Calculated properties

SOGGA predicts that Ti2Nb2CN3(110) surface in P4/mmm (6.5 Å film) (remark: doubtful) has an average DOS within approximately ±0.2 eV of the Fermi level of 0.475 states/eV per atom.
DFT-r2SCAN predicts that β-Y2NCl3 in C2/m has an average distance from Cl to its 3 nearest neighbors of 2.792 Å.
HSEsol gives a thin film exposing the (001) face of Ba4PtP (about 10 Å thick (on the ordered crystal's own axes), with Pd for the outermost Pt) a computed bandgap of 0.0 eV.
DFT-PBEsol predicts that WIr2Co in Ama2 has an average DOS within approximately ±0.4 eV of the Fermi level of 0.703 states/eV per atom, a spin polarization near the Fermi level of 1.06 % and a highest spin magnetic moment among all atomic sites of 0.225 Bohr magnetons.
DFT-PBEsol predicts that a thin film exposing the (100) face of ordered Hf0.5Zr0.5Zn2 (about 8 Å thick ({11-20} on the underlying hexagonal axes), with Cd for the outermost Zn) has an average nearest-neighbour interatomic distance of 2.653 Å, a thickness between the outermost atoms of 7.530 Å and a d_NN between a substituted site and the rest of the film of 2.913 Å.
DFT-r2SCAN predicts that BaMg5Pt2(010) surface in Immm (12.2 Å film) has a work function Φ of 3.1 eV.
DFT-r2SCAN predicts that arsenic on the germanium site (As_{Ge}) in CuTiGe in Pnma (25% As) has a lattice parameter along the a axis of 6.317 Å, a b of 3.707 Å, a c-axis lattice parameter of 7.372 Å, a ⟨d⟩ from the doped site to its 9 NNs of 2.562 Å and a volumetric strain based on volume per atom of 0.132 %.
PET-OMat-S+D3(BJ) (machine-learned potential) gives a sheet of DySI in Pmmn (2 layers) (remark: not the ground state) a cleavage energy E_cl of 0.2 J/m^2.
PET-OMat-S (machine-learned potential) gives TaV5Si2 in P-4m2 a G_VRH of 81.62 GPa, a Young's modulus (Voigt–Reuss–Hill average) of 212.0 GPa, a highest Γ-point phonon frequency of the simulation cell of 349.0 cm^-1, an enthalpy of mixing ΔH_mix from the Pm-3n end members V3Si and Ta3Si of 36.34 meV/atom, a Hill-averaged Poisson ratio of 0.299 and a polycrystalline longitudinal elastic wave velocity v_l of 6.176 km s⁻¹.
WC gives lead on the tin site (Pb_{Sn}) in HfZrSn in P4/nmm (1 in 8) an average DOS within approximately ±0.4 eV of the Fermi level of 0.814 states/eV per atom.
evGW0@PBEsol gives tellurium on the selenium site (Te_{Se}) (3-fold site) in As2SSe2 in C2/m (1 in 12) a computed width of the largest electronic gap close to E_F of 0.895 eV and a computed ε(lowest unoccupied) − ε(highest occupied) of 0.895 eV. Experimentally, undoped As2SSe2 (amorphous) has an optical gap of 1.62 eV (298 K, glass; edge at 15% transmission, 0.178 cm thick (absorption about 8 cm-1), optical transmission).
DFT-PBEsol gives PoSe3 in Im-3m a ΔE_f of 0.1 eV atom⁻¹.
r2SCAN+D3(BJ) predicts that La3Y5Bi4As2Te2 in Cm (remark: doubtful: it includes the strain energy of another functional's geometry) has a ΔE_f of -1.5 eV atom⁻¹.
DD-RSH-CAM gives a neutral missing potassium atom (V_{K}) in K3TeH in Pm-3m (40-atom cell) a computed width of the largest electronic gap close to E_F of 3.820 eV, a net spin magnetisation per cell of 1 Bohr magnetons and a highest spin magnetic moment among all atomic sites of 0.165 Bohr magnetons.
PET-MAD-S 1.6 (machine-learned potential) gives Ba2Mg2AsPH2 in P31m a bulk modulus of 40 GPa.
PET-OMat-S (machine-learned potential) predicts that HfZr2Ti2N5 in Immm has a G_VRH of 134.8 GPa, a Young's modulus (Voigt–Reuss–Hill average) of 343.0 GPa, a Hill-averaged Poisson ratio of 0.273, a polycrystalline longitudinal elastic wave velocity v_l of 7.406 km s⁻¹, a S-wave velocity of the polycrystalline material of 4.141 km s⁻¹ and a Debye characteristic temperature from elastic data of 614.7 K.